First-principles data

CdHg4Se5 [I-4] (-1.5% biaxial strain in the (001) plane) was studied in r²SCAN, where its unit-cell parameter a equals 9.628 Å, its lattice constant c equals 6.321 Å, its mass per unit volume equals 7.424 g/cm³, its mean nearest-neighbour distance equals 2.664 Å, its minimum first-shell distance around Se equals 2.655 Å and its longest Se bond length in the first coordination shell equals 2.677 Å.
rhombohedral WRu<sub>4</sub>NiAl<sub>2</sub> [R-3m, rhombohedral] (+1.2% (10-10) biaxial strain) was studied in r²SCAN, where its mean density of states in a window of roughly ±0.2 eV centred on E<sub>F</sub> equals 0.663 states/eV per atom, its strain energy per atom equals 5.568 meV atom⁻¹ and its avg. in-plane stress (+ = tension) equals 5.394 GPa.
SrCaTi4O10 [P1] (-2% biaxial strain in the (100) plane) was studied in rigid-ion Morse (force field), where its strain energy per atom equals 7.942 meV atom⁻¹ and its avg. in-plane stress (+ = tension) equals -4.964 GPa.
Within TPSS, Ta3Ru3Pd2 [Pmmm] (-2.25% biaxial strain in the (100) plane) is found to have a mean density of states in a window of roughly ±0.2 eV centred on E<sub>F</sub> of 0.735 states/eV per atom.
Within r²SCAN, cubic TaAg [Pm-3m, cubic] is found to have a formation energy per atom of 0.66 eV per atom.
monoclinic Pb<sub>2</sub>Hf<sub>2</sub>ZrO<sub>8</sub> [C2/m, monoclinic] (P = 5 GPa) was studied in GGA-PBEsol (remark: doubtful), where its electron effective mass m* equals 1.07 m₀.
cubic Ag<sub>2</sub>MnI<sub>6</sub> [Fm-3m, cubic] was studied in PBEsol+SOC, where its net magnetic moment μ equals 0.36 μ_B/atom.
MgSc2Pb2 [P4/mbm] was studied in r²SCAN, where its V/N equals 24.5 Å3/atom.
rhombohedral CsRb<sub>3</sub>Gd<sub>4</sub>O<sub>8</sub> [R-3m, rhombohedral] was studied in r²SCAN, where its lowest optical-branch frequency at the BZ center (negative for an imaginary mode) equals 59.17 1/cm.
In the lab, unstrained MnB2 (AlB2 type, P6/mmm) shows a saturation moment per atom of 0.0833 μB (bulk magnetic measurements). Within GGA-PBEsol, AlB2-type MnB2 [P6/mmm] (+3.38% shear strain between [1-100] and [0001]) is found to have a net magnetic moment μ of 0.00 μ_B/atom.
rhombohedral CrNi<sub>3</sub>Te<sub>4</sub> [R3m, rhombohedral] (120° spin spiral) was studied in LDA (remark: doubtful), where its magnetic energy difference ΔE vs. the FM-start calculation equals 43.28 meV per Cr atom.
trigonal Ca<sub>2</sub>SbI [P3m1, trigonal] was studied in AM05, where its calculated band gap equals 1.64 eV.
Within GGA-PBEsol, hexagonal Mo<sub>4</sub>AgGeC<sub>2</sub> [P-6m2, hexagonal] is found to have an elastic stiffness c33 of 309.5 GPa, an elastic stiffness c44 of 74.58 GPa, a ν<sub>VRH</sub> of 0.325, a longitudinal sound speed in the polycrystalline material of 5.953 km/s, a transverse sound velocity v<sub>t</sub> of the polycrystalline aggregate of 3.030 km/s and a Debye temperature Θ<sub>D</sub> from the average sound velocity of 425.7 K.
triclinic C<sub>8</sub>H<sub>14</sub>O<sub>4</sub> [P1, triclinic] (P = 2 GPa) was studied in HSE06+D3(BJ), where its calculated band gap equals 6.73 eV.
trigonal Sn<sub>3</sub>Se<sub>4</sub>Te<sub>2</sub> [P3m1, trigonal] (in the Mo<sub>3</sub>Se<sub>4</sub>Te<sub>2</sub> lattice) was studied in rev-vdW-DF2, where its calculated band gap equals 0.00 eV.
triclinic CuAs<sub>2</sub>O<sub>6</sub> [P-1, triclinic] was studied in rev-vdW-DF2, where its net magnetic moment μ equals 0.11 μ_B/atom.